- Si(100)-(2×1):H surface (one H per dimer atom) after substitution of I for H at 1.7 sites/nm², recoil ejection of I from the surface, momentum imparted along the outward normal to the topmost atom, I, held to the surface by 1 I-Si bond, 1.18 nm² surface cell at 0 K: r2SCAN molecular dynamics (remark: not checked against measurements) outward kinetic energy left to the I once it has escaped (estimated after a recoil of 4.348 eV) 0.21 eV, outward kinetic energy left to the I once it has escaped (estimated after a recoil of 4.598 eV) 0.50 eV